Calculated properties

According to HSE06 on r2SCAN+rVV10 geometries, a freestanding (001)-oriented tetragonal Hf0.5Zr0.5O2 (P42/nmc) thin film with a thickness of 6 cation layers (indices based on a 3.6 × 3.6 × 5.2 Å unit cell, alternating Hf/Zr layers, 1 substitution(s) of 2 Cl for one O per 26 Å² on each side) (remark: not checked against measurements; the film left that phase as it relaxed, and what it became depends on the search; the k-mesh can miss a band edge) has an ionisation energy (mean of both faces) of 8.97 eV, an electron affinity (mean of both faces) of 3.84 eV and a theoretical band gap (counting any surface states) of 5.13 eV.
According to one-shot HSE06 on r2SCAN+rVV10 orbitals and geometries, a free-standing (110) slab of polar orthorhombic (Pca21) HfO2 with 7 cation layers (c as the polar axis, unpassivated) (remark: not checked against measurements; the k-mesh can miss a band edge) has an ionisation energy (face with the higher vacuum level) of 6.28 eV, an ionisation energy (face with the lower vacuum level) of 6.16 eV, an electron affinity (face with the higher vacuum level) of 1.53 eV, an electron affinity (face with the lower vacuum level) of 1.41 eV and a theoretical band gap (counting any surface states) of 4.75 eV.
According to one-shot HSE06 on r2SCAN+rVV10 orbitals and geometries, an unsupported 5-cation-layer ZrO2 (-111) slab cleaved from the monoclinic P21/c phase (after adsorption of 1 NH3 per 44 Å² on each of the two surfaces) (remark: not checked against measurements; sensitive to the arrangement of H; the k-mesh can miss a band edge) has an ionisation energy (mean of both faces) of 6.28 eV, an electron affinity (mean of both faces) of 0.99 eV and a theoretical band gap (counting any surface states) of 5.29 eV.